Formula & Symmetry & Case & Method & Energy of formation [eV] \\
\hline
trigonal HfNb3Al2C2 & P3m1 & neutral Al vacancy defect (next to 6 Al and 6 Nb), 32-atom cell, from the pure elements & SevenNet-0 (machine-learned potential) & 2.33 \\